First-principles data

Crystal  Symmetry  System  Theory  Result
Mg2PdAl  P4/mmm, no. 123  ε_[100] = -3.6%, uniaxial  LDA  density of states within about 0.2 eV of the Fermi level 0.337 states/eV per atom; mean Fermi velocity 9.276 10⁵ m/s; energy relative to the unstrained cell 2.467 meV/atom; uniaxial stress, positive in tension -1.102 GPa
Ru2Ni  C2/m, no. 12  -  r²SCAN  density of states within about 0.2 eV of the Fermi level 1.268 states/eV per atom
Ge2Si  I4/mmm  started as I4/mmm  TM  density of states within about 0.2 eV of the Fermi level 0.411 states/eV per atom; mean Fermi velocity 12.08 10⁵ m/s
Sc4CoCu3  P4/mmm  -2.4% biaxial strain in the (001) plane  GGA-PBEsol  density of states within about 0.2 eV of the Fermi level 0.726 states/eV per atom; spin polarisation near the Fermi level -0.35 %; magnetocrystalline anisotropy (positive for an easy axis) 0.001 meV/atom; magnetocrystalline anisotropy per volume (positive for an easy axis) 0.008 MJ/m³; orbital moment of the most magnetic element 0.025 μB; mean in-plane stress, positive in tension -3.048 GPa
Hf2Ni3Si4  P-3m1, no. 164  -  r²SCAN  density of states within about 0.2 eV of the Fermi level 0.320 states/eV per atom
Ru8Si  I4/mmm, no. 139  -  optB88-vdW  density of states within about 0.2 eV of the Fermi level 0.942 states/eV per atom
Co5Cu  P2/m  +3% biaxial strain in the (010) plane  GGA-PBEsol  density of states within about 0.2 eV of the Fermi level 1.073 states/eV per atom; spin polarisation near the Fermi level -70.75 %; largest spin moment on one atom 1.655 μB; mean in-plane stress, positive in tension 11.24 GPa
TcPt3O6  Cmmm  -1.5% biaxial strain in the (010) plane  rev-vdW-DF2  density of states within about 0.2 eV of the Fermi level 0.511 states/eV per atom; energy relative to the unstrained cell 4.978 meV/atom; mean in-plane stress, positive in tension -4.419 GPa
FeCo3Pd  Imm2, no. 44  -  HISS  density of states within about 0.2 eV of the Fermi level 0.326 states/eV per atom; spin polarisation near the Fermi level -44.17 %; largest spin moment on one atom 3.346 μB
MgMnSi  P4/nmm, no. 129  -  LDA  density of states within about 0.2 eV of the Fermi level 0.558 states/eV per atom; spin polarisation near the Fermi level 1.33 %; largest spin moment on one atom 1.761 μB
Au2Cu  Cmcm, no. 63  -  r²SCAN  density of states within about 0.2 eV of the Fermi level 0.260 states/eV per atom
TiMoPtSi3  Amm2  +2.4% uniaxial strain along [001], other dimensions held  GGA-PBEsol  density of states within about 0.2 eV of the Fermi level 0.610 states/eV per atom; energy relative to the unstrained cell 4.332 meV/atom; uniaxial stress, positive in tension 4.034 GPa
VMo2  P-3m1, no. 164  -  r²SCAN  density of states within about 0.2 eV of the Fermi level 0.541 states/eV per atom; mean Fermi velocity 6.361 10⁵ m/s; energy relative to the I4/mmm structure 13.55 meV/atom
Rh3Pb2S2  R-3m, no. 166  +1.6% equibiaxial strain in (0001), other strain components zero  GGA-PBEsol  density of states within about 0.2 eV of the Fermi level 0.575 states/eV per atom; energy relative to the unstrained cell 6.938 meV/atom; mean in-plane stress, positive in tension 3.686 GPa
Ir2CdGa  Fm-3m, no. 225  -  GGA-PBEsol  density of states within about 0.2 eV of the Fermi level 0.284 states/eV per atom; mean Fermi velocity 8.351 10⁵ m/s; shear modulus (Hill average) 66.73 GPa; Young's modulus (Hill average) 182.1 GPa; elastic constant C11 297.5 GPa; elastic constant C12 187.3 GPa
TaAsSe  Immm, no. 71  -  HSE  density of states within about 0.2 eV of the Fermi level 0.264 states/eV per atom
Ni2CuAl  P4/mmm  -  SCAN+rVV10  density of states within about 0.2 eV of the Fermi level 0.246 states/eV per atom; mean Fermi velocity 4.668 10⁵ m/s
MnPtPdNi5  P4/mmm  -  PBEsol+SOC  density of states within about 0.2 eV of the Fermi level 1.452 states/eV per atom; largest spin moment on one atom 3.117 μB; largest orbital moment on one atom, in size 0.067 μB
Ta2HfS2Se4  P3m1  -  HSE06+D3(BJ)  density of states within about 0.2 eV of the Fermi level 0.385 states/eV per atom
Fe2NiZnN  P4/mmm, no. 123  -  LDA  density of states within about 0.2 eV of the Fermi level 0.977 states/eV per atom; spin polarisation near the Fermi level -18.61 %; largest spin moment on one atom 1.357 μB
Sr2NbO4  I4/mmm  -  SCAN+rVV10  density of states within about 0.2 eV of the Fermi level 0.405 states/eV per atom
Ti5Nb4Al  P4/mmm, no. 123  -  r²SCAN  density of states within about 0.2 eV of the Fermi level 1.627 states/eV per atom
Sc5Sb4Se  Immm, no. 71  constrained to the Sc5Sb4S lattice  GGA-PBEsol  density of states within about 0.2 eV of the Fermi level 0.267 states/eV per atom
IrRhGe4  P4/mmm  -  LDA  density of states within about 0.2 eV of the Fermi level 0.424 states/eV per atom